Relaxed structures from a DFT study of AlI3 adsorbed on Al-terminated Al3Ta(110) precovered with 17.9 Ta per nm²

They can include metastable forms and reference structures, such as a clean host or a free molecule. Learned potentials proposed many of the starting structures, and made any amorphous part.

A slab (Al67I3Ta43), relaxed in rev-vdW-DF2 with the first 48 atoms held:
113
Lattice="10.8783 0 0 -2.7196 12.8247 0 0 0 30" pbc="T T F"
Al 1.36 2.138 6
Al 4.079 2.138 6
Al 6.799 2.138 6
Al 9.518 2.138 6
Al -1.36 6.412 6
Al 1.36 6.412 6
Al 4.079 6.412 6
Al 6.799 6.412 6
Al -1.36 10.687 6
Al 1.36 10.687 6
Al 4.079 10.687 6
Al 6.799 10.687 6
Al 0 0 7.36
Ta 2.72 0 7.36
Al 5.439 0 7.36
Ta 8.159 0 7.36
Ta 0 4.275 7.36
Al 2.72 4.275 7.36
Ta 5.439 4.275 7.36
Al 8.159 4.275 7.36
Al 0 8.55 7.36
Ta 2.72 8.55 7.36
Al 5.439 8.55 7.36
Ta 8.159 8.55 7.36
Al 1.36 2.138 8.72
Al 4.079 2.138 8.72
Al 6.799 2.138 8.72
Al 9.518 2.138 8.72
Al -1.36 6.412 8.72
Al 1.36 6.412 8.72
Al 4.079 6.412 8.72
Al 6.799 6.412 8.72
Al -1.36 10.687 8.72
Al 1.36 10.687 8.72
Al 4.079 10.687 8.72
Al 6.799 10.687 8.72
Ta 0 0 10.079
Al 2.72 0 10.079
Ta 5.439 0 10.079
Al 8.159 0 10.079
Al 0 4.275 10.079
Ta 2.72 4.275 10.079
Al 5.439 4.275 10.079
Ta 8.159 4.275 10.079
Ta 0 8.55 10.079
Al 2.72 8.55 10.079
Ta 5.439 8.55 10.079
Al 8.159 8.55 10.079
Al -1.359 6.408 11.448
Al 1.356 6.419 11.437
Al 4.075 6.413 11.437
Al 6.795 6.405 11.449
Al -1.361 10.681 11.427
Al 1.361 10.685 11.438
Al 6.803 10.694 11.44
Al 1.364 2.141 11.53
Al 4.069 2.131 11.455
Al 6.801 2.137 11.45
Al 9.534 2.148 11.47
Al 4.083 10.696 11.451
Al 5.439 0.012 12.787
Ta 8.18 0.011 12.811
Al 0.023 0.051 12.802
Ta 0.006 4.307 12.82
Al 2.707 4.263 12.771
Ta 5.422 4.266 12.809
Al 8.163 4.265 12.792
Al -0.004 8.546 12.771
Ta 8.147 8.539 12.777
Ta 2.725 8.567 12.783
Al 5.437 8.552 12.776
Ta 0.005 12.779 12.765
Al 3.967 2.123 14.189
Al 6.783 2.138 14.197
Al 9.601 2.165 14.247
Al 6.78 6.407 14.211
Al 9.468 6.442 14.193
Al 1.364 6.477 14.182
Al 4.094 6.458 14.167
Al -1.4 10.628 14.157
Al 1.386 10.645 14.171
Al 4.072 10.697 14.224
Al 6.749 10.652 14.173
Al 1.329 2.146 15.235
Ta 5.447 0.029 15.51
Ta 8.09 4.259 15.496
Ta 2.746 4.426 15.456
Ta 5.414 8.545 15.486
Ta -0.027 8.567 15.496
Ta 8.091 12.668 15.517
Ta -0.009 12.617 15.563
Ta 8.117 0.05 15.689
Ta 5.431 4.241 15.69
Ta -0.028 4.499 15.677
Ta 2.726 8.552 15.689
Ta 8.108 8.576 15.666
Ta 3.712 2.14 16.934
Ta 6.783 2.129 17.011
Ta 4.038 6.38 17.046
Ta 6.818 6.355 17.036
Ta 4.039 10.72 17.048
Ta 6.767 10.686 17.043
Ta 9.872 2.121 17.069
Ta 1.361 6.55 17.132
Ta 9.473 6.539 17.072
Ta -1.364 10.543 17.13
Ta 1.356 10.679 17.066
Ta 1.406 0.728 17.795
Ta 1.395 3.51 17.808
I 7.964 2.227 19.63
Al -0.115 2.099 19.678
I -1.777 12.671 20.614
I 0.972 4.293 20.672

A slab (Al67I3Ta43), relaxed in rev-vdW-DF2 with the first 48 atoms held:
113
Lattice="10.8783 0 0 -2.7196 12.8247 0 0 0 30" pbc="T T F"
Al 1.36 2.138 6
Al 4.079 2.138 6
Al 6.799 2.138 6
Al 9.518 2.138 6
Al -1.36 6.412 6
Al 1.36 6.412 6
Al 4.079 6.412 6
Al 6.799 6.412 6
Al -1.36 10.687 6
Al 1.36 10.687 6
Al 4.079 10.687 6
Al 6.799 10.687 6
Al 0 0 7.36
Ta 2.72 0 7.36
Al 5.439 0 7.36
Ta 8.159 0 7.36
Ta 0 4.275 7.36
Al 2.72 4.275 7.36
Ta 5.439 4.275 7.36
Al 8.159 4.275 7.36
Al 0 8.55 7.36
Ta 2.72 8.55 7.36
Al 5.439 8.55 7.36
Ta 8.159 8.55 7.36
Al 1.36 2.138 8.72
Al 4.079 2.138 8.72
Al 6.799 2.138 8.72
Al 9.518 2.138 8.72
Al -1.36 6.412 8.72
Al 1.36 6.412 8.72
Al 4.079 6.412 8.72
Al 6.799 6.412 8.72
Al -1.36 10.687 8.72
Al 1.36 10.687 8.72
Al 4.079 10.687 8.72
Al 6.799 10.687 8.72
Ta 0 0 10.079
Al 2.72 0 10.079
Ta 5.439 0 10.079
Al 8.159 0 10.079
Al 0 4.275 10.079
Ta 2.72 4.275 10.079
Al 5.439 4.275 10.079
Ta 8.159 4.275 10.079
Ta 0 8.55 10.079
Al 2.72 8.55 10.079
Ta 5.439 8.55 10.079
Al 8.159 8.55 10.079
Al -1.36 6.415 11.438
Al 1.362 6.419 11.426
Al 4.076 6.405 11.44
Al -1.356 10.681 11.437
Al 1.359 10.692 11.449
Al 4.084 10.694 11.45
Al 6.803 10.687 11.437
Al 1.356 2.135 11.53
Al 4.064 2.127 11.47
Al 6.797 2.138 11.451
Al 9.529 2.144 11.455
Al 6.796 6.404 11.452
Al 0.013 0.012 12.771
Al 5.435 0.01 12.792
Ta 8.176 0.01 12.809
Al 2.698 4.226 12.802
Ta -0.004 4.321 12.765
Ta 5.419 4.265 12.812
Al 8.16 4.264 12.787
Al 5.442 8.548 12.776
Ta 8.155 8.533 12.784
Al 0.005 8.554 12.771
Ta 2.732 8.561 12.778
Ta -0.006 12.793 12.821
Al 3.997 2.111 14.247
Al 6.816 2.138 14.198
Al 9.632 2.152 14.19
Al 4.13 6.449 14.174
Al 6.807 6.403 14.224
Al 1.403 6.471 14.157
Al 9.494 6.455 14.171
Al -1.363 10.623 14.183
Al 6.786 10.642 14.168
Al 1.412 10.658 14.193
Al 4.099 10.693 14.213
Al 1.391 2.129 15.236
Ta 5.508 0.017 15.496
Ta 8.153 4.247 15.51
Ta 2.789 4.43 15.516
Ta 0.028 8.532 15.496
Ta 5.466 8.555 15.487
Ta 8.134 12.674 15.456
Ta 0.01 4.484 15.564
Ta 8.167 0.032 15.69
Ta 5.483 4.224 15.689
Ta 2.771 8.524 15.668
Ta 8.154 8.547 15.689
Ta 0.029 12.6 15.678
Ta 9.886 2.133 16.935
Ta 6.821 2.15 17.012
Ta 4.113 6.411 17.044
Ta 6.839 6.384 17.048
Ta 4.061 10.748 17.038
Ta 6.843 10.718 17.046
Ta 3.726 2.153 17.069
Ta -1.355 6.419 17.067
Ta 1.365 6.554 17.13
Ta -1.359 10.549 17.134
Ta 1.406 10.559 17.072
Ta 1.324 0.764 17.808
Ta 1.312 3.547 17.795
I 5.628 2.066 19.628
Al 2.828 2.175 19.679
I 1.771 4.432 20.61
I -0.982 12.81 20.677

A slab (Al67I3Ta43), relaxed in rev-vdW-DF2 with the first 48 atoms held:
113
Lattice="10.8783 0 0 -2.7196 12.8247 0 0 0 30" pbc="T T F"
Al 1.36 2.138 6
Al 4.079 2.138 6
Al 6.799 2.138 6
Al 9.518 2.138 6
Al -1.36 6.412 6
Al 1.36 6.412 6
Al 4.079 6.412 6
Al 6.799 6.412 6
Al -1.36 10.687 6
Al 1.36 10.687 6
Al 4.079 10.687 6
Al 6.799 10.687 6
Al 0 0 7.36
Ta 2.72 0 7.36
Al 5.439 0 7.36
Ta 8.159 0 7.36
Ta 0 4.275 7.36
Al 2.72 4.275 7.36
Ta 5.439 4.275 7.36
Al 8.159 4.275 7.36
Al 0 8.55 7.36
Ta 2.72 8.55 7.36
Al 5.439 8.55 7.36
Ta 8.159 8.55 7.36
Al 1.36 2.138 8.72
Al 4.079 2.138 8.72
Al 6.799 2.138 8.72
Al 9.518 2.138 8.72
Al -1.36 6.412 8.72
Al 1.36 6.412 8.72
Al 4.079 6.412 8.72
Al 6.799 6.412 8.72
Al -1.36 10.687 8.72
Al 1.36 10.687 8.72
Al 4.079 10.687 8.72
Al 6.799 10.687 8.72
Ta 0 0 10.079
Al 2.72 0 10.079
Ta 5.439 0 10.079
Al 8.159 0 10.079
Al 0 4.275 10.079
Ta 2.72 4.275 10.079
Al 5.439 4.275 10.079
Ta 8.159 4.275 10.079
Ta 0 8.55 10.079
Al 2.72 8.55 10.079
Ta 5.439 8.55 10.079
Al 8.159 8.55 10.079
Al 4.071 6.41 11.448
Al 6.794 6.413 11.44
Al -1.362 10.685 11.411
Al 1.364 10.68 11.428
Al 6.802 10.698 11.441
Al 1.363 2.146 11.536
Al 4.068 2.13 11.454
Al 6.804 2.131 11.45
Al 9.537 2.145 11.488
Al -1.357 6.409 11.457
Al 1.354 6.41 11.45
Al 4.084 10.692 11.454
Ta 0.014 12.776 12.742
Al 5.444 0.011 12.783
Ta 8.178 0.007 12.815
Al 0.026 0.068 12.815
Al 2.701 4.264 12.783
Ta 5.422 4.261 12.811
Al 8.162 4.273 12.757
Al -0.003 8.543 12.758
Ta 2.726 8.556 12.79
Al 5.434 8.554 12.785
Ta 8.146 8.552 12.769
Ta -0.002 4.306 12.862
Al -1.413 10.644 14.114
Al 1.408 10.652 14.142
Al 3.929 2.106 14.206
Al 6.786 2.115 14.203
Al 4.09 6.449 14.202
Al 6.761 6.429 14.185
Al 1.336 6.469 14.215
Al 9.475 6.453 14.22
Al 4.069 10.694 14.224
Al 6.742 10.653 14.176
Al 9.573 2.168 14.296
Al 1.288 2.141 15.327
Ta 8.068 4.304 15.418
Ta 5.444 0.011 15.483
Ta 2.704 4.419 15.479
Ta -0.003 8.646 15.46
Ta 5.404 8.554 15.511
Ta -0.008 12.595 15.517
Ta 8.088 12.634 15.537
Ta 5.41 4.177 15.636
Ta 8.098 8.581 15.645
Ta 8.113 0.007 15.727
Ta 2.738 8.533 15.698
Ta -0.077 4.5 15.813
Ta 3.701 2.087 17.011
Ta 6.831 6.301 17.017
Ta 9.823 2.031 17.099
Ta 6.973 2.235 17.059
Ta 4.073 6.319 17.079
Ta 1.32 6.605 17.14
Ta -1.355 6.736 17.128
Ta 1.337 10.682 17.061
Ta 3.996 10.743 17.059
Ta 6.786 10.692 17.075
Ta -1.382 10.501 17.151
Ta 1.482 0.561 17.773
Ta 1.49 3.481 17.839
Al 8.608 4.311 18.13
I 5.296 2.048 19.366
I 2.597 5.674 19.601
I 0.001 1.868 19.846

A slab (Al67I3Ta43), relaxed in rev-vdW-DF2 with the first 48 atoms held:
113
Lattice="10.8783 0 0 -2.7196 12.8247 0 0 0 30" pbc="T T F"
Al 1.36 2.138 6
Al 4.079 2.138 6
Al 6.799 2.138 6
Al 9.518 2.138 6
Al -1.36 6.412 6
Al 1.36 6.412 6
Al 4.079 6.412 6
Al 6.799 6.412 6
Al -1.36 10.687 6
Al 1.36 10.687 6
Al 4.079 10.687 6
Al 6.799 10.687 6
Al 0 0 7.36
Ta 2.72 0 7.36
Al 5.439 0 7.36
Ta 8.159 0 7.36
Ta 0 4.275 7.36
Al 2.72 4.275 7.36
Ta 5.439 4.275 7.36
Al 8.159 4.275 7.36
Al 0 8.55 7.36
Ta 2.72 8.55 7.36
Al 5.439 8.55 7.36
Ta 8.159 8.55 7.36
Al 1.36 2.138 8.72
Al 4.079 2.138 8.72
Al 6.799 2.138 8.72
Al 9.518 2.138 8.72
Al -1.36 6.412 8.72
Al 1.36 6.412 8.72
Al 4.079 6.412 8.72
Al 6.799 6.412 8.72
Al -1.36 10.687 8.72
Al 1.36 10.687 8.72
Al 4.079 10.687 8.72
Al 6.799 10.687 8.72
Ta 0 0 10.079
Al 2.72 0 10.079
Ta 5.439 0 10.079
Al 8.159 0 10.079
Al 0 4.275 10.079
Ta 2.72 4.275 10.079
Al 5.439 4.275 10.079
Ta 8.159 4.275 10.079
Ta 0 8.55 10.079
Al 2.72 8.55 10.079
Ta 5.439 8.55 10.079
Al 8.159 8.55 10.079
Al 1.357 6.418 11.44
Al 4.076 6.41 11.437
Al -1.362 10.676 11.421
Al 1.357 10.686 11.437
Al 6.8 10.691 11.434
Al 1.361 2.146 11.531
Al 4.068 2.131 11.453
Al 6.801 2.137 11.452
Al 9.53 2.151 11.464
Al -1.358 6.407 11.452
Al 6.795 6.404 11.456
Al 4.081 10.698 11.455
Al 0.012 0.035 12.77
Al 5.43 0.013 12.799
Ta 8.176 0.015 12.815
Ta 0.01 4.316 12.816
Al 2.708 4.267 12.789
Ta 5.425 4.258 12.806
Al 8.166 4.271 12.807
Al -0.006 8.538 12.768
Al 5.434 8.547 12.772
Ta 8.146 8.532 12.778
Ta 2.723 8.57 12.779
Ta -0.011 12.783 12.761
Al -1.394 10.62 14.141
Al 3.962 2.112 14.182
Al 6.795 2.133 14.201
Al 9.612 2.169 14.211
Al 6.782 6.395 14.241
Al 9.468 6.439 14.208
Al 1.385 6.476 14.199
Al 4.105 6.453 14.165
Al 1.389 10.651 14.165
Al 4.08 10.721 14.232
Al 6.75 10.652 14.159
Al 1.336 2.149 15.209
Ta 5.472 0.044 15.528
Ta 8.11 4.231 15.538
Ta 2.758 4.418 15.499
Ta -0.022 8.558 15.486
Ta 5.425 8.579 15.476
Ta 8.096 12.669 15.453
Ta -0.003 12.602 15.555
Ta 8.133 0.089 15.728
Ta 5.44 4.178 15.688
Ta -0.006 4.528 15.684
Ta 2.731 8.59 15.668
Ta 8.115 8.582 15.665
Ta 3.709 2.086 16.928
Ta 9.904 2.098 16.965
Ta 6.753 6.338 17.044
Ta 4.058 6.45 17.01
Ta 6.785 10.717 17.043
Ta 6.792 2.135 17.053
Ta 9.424 6.504 17.099
Ta -1.372 10.523 17.133
Ta 1.353 10.667 17.058
Ta 4.065 10.736 17.077
Ta 1.369 6.578 17.177
Ta 1.36 0.666 17.701
Ta 1.409 3.373 17.817
Al 3.048 6.388 19.583
I -0.226 7.053 19.61
I 2.288 3.916 20.516
I 3.469 7.866 21.6
